formula, symmetry, theory, formation energy from the elements [eV per atom]
SnNiAg2, "P4/nmm, No. 129", DFT (PBEsol), -0.05